Task: estimate the r2SCAN + T-matrix and Boltzmann transport result for Sr on Al's site in alpha-Al2O3 (R-3c) (charge -1, Sr relaxed off the site, no free-carrier scattering, 1e20 defects/cm³, averaged over directions) (remark: this method missed its lab check on dopants that give free carriers; the defect's scattering is probably a little low).
Answer: lattice thermal conductivity at 300 K (free paths limited by boundaries to 20 nm) 10.4 W/(m K), lattice thermal conductivity at 300 K (free paths limited by boundaries to 100 nm) 16.0 W/(m K) and lattice thermal conductivity at 300 K (free paths limited by boundaries to 1000 nm) 22.9 W/(m K)

Task: estimate the HSE06 (partly with r2SCAN force constants) + T-matrix and Boltzmann transport result for the Mg(Be) defect in wurtzite BeO (neutral, 1e20 defects/cm³, averaged over directions) (remark: the same calculation in r2SCAN missed its lab check).
Answer: lattice thermal conductivity at 300 K (with only the defect's mass change) 261 W/(m K) and lattice thermal conductivity at 300 K (with only the defect's force-constant change) 241 W/(m K)

Q: What does HSE06 (partly with r2SCAN force constants) + T-matrix and Boltzmann transport give for Hf on Si's site in diamond cubic Si (Fd-3m) (neutral, Hf relaxed off the site) (remark: the same calculation in r2SCAN missed its lab check; from a small supercell, whose images affect the defect strongly)?
A: The lattice thermal conductivity at 300 K (1e17 defects/cm³) is 171 W/(m K), the lattice thermal conductivity at 300 K (1e18 defects/cm³) is 156 W/(m K), the lattice thermal conductivity at 300 K (1e19 defects/cm³) is 108 W/(m K) and the lattice thermal conductivity at 300 K (1e20 defects/cm³) is 44.2 W/(m K).

Q: What does r2SCAN + T-matrix and Boltzmann transport give for the B(i) defect in beta-N4Si3 (charge +1, no free-carrier scattering, averaged over directions) (remark: this method missed its lab check on dopants that give free carriers; the defect's scattering is probably a little low; this method makes the pure crystal's conductivity far too high)?
A: The lattice thermal conductivity at 300 K (1e17 defects/cm³) is 205 W/(m K), the lattice thermal conductivity at 300 K (1e18 defects/cm³) is 202 W/(m K), the lattice thermal conductivity at 300 K (1e19 defects/cm³) is 181 W/(m K), the lattice thermal conductivity at 300 K (1e20 defects/cm³) is 110 W/(m K) and the lattice thermal conductivity at 300 K (1e21 defects/cm³) is 45.8 W/(m K).

Q: What does PBEsol (partly with r2SCAN force constants) + T-matrix and Boltzmann transport give for the Zn(i) defect in c-BN (charge +2, no free-carrier scattering) (remark: the same calculation in r2SCAN missed its lab check on dopants that give free carriers; the defect's scattering is probably a little low; rough, as it's largely extrapolated to long waves; from a small supercell, whose images affect the defect strongly)?
A: The lattice thermal conductivity at 300 K (1e21 defects/cm³) is 76.7 W/(m K).

Task: estimate the r2SCAN + T-matrix and Boltzmann transport result for the Ca(Si) defect in 4H-CSi (P63mc) (4H polytype, quasi-cubic (k) Si site, charge +1, 3 unpaired electrons, no free-carrier scattering, 1e20 defects/cm³, averaged over directions) (remark: this method missed its lab check on dopants that give free carriers; the defect's scattering is probably a little low; leaves out scattering by the defect's spin or reorientation).
Answer: lattice thermal conductivity at 300 K (with only the defect's force-constant change) 160 W/(m K)

Q: What does HSE06 (partly with r2SCAN force constants) + T-matrix and Boltzmann transport give for P on B's site in cubic BAs (F-43m) (charge +1, 1 unpaired electron, no free-carrier scattering, 1e20 defects/cm³) (remark: the same calculation in r2SCAN missed its lab check on dopants that give free carriers; leaves out scattering by the defect's spin or reorientation; rough, as its electronic state depends on the k-points)?
A: The lattice thermal conductivity at 300 K (with only the defect's mass change) is 807 W/(m K) and the lattice thermal conductivity at 300 K (with only the defect's force-constant change) is 125 W/(m K).

Q: What does HSE06 (partly with r2SCAN force constants) + T-matrix and Boltzmann transport give for the Y(Ge) defect in diamond-cubic Ge (Fd-3m) (charge +1, Y relaxed off the site, no free-carrier scattering, 1e20 defects/cm³) (remark: the same calculation in r2SCAN missed its lab check on dopants that give free carriers; from a small supercell, whose images affect the defect strongly; rough, as an atom is too loosely held to be harmonic)?
A: The lattice thermal conductivity at 300 K (with only the defect's mass change) is 65.2 W/(m K) and the lattice thermal conductivity at 300 K (with only the defect's force-constant change) is 23.9 W/(m K).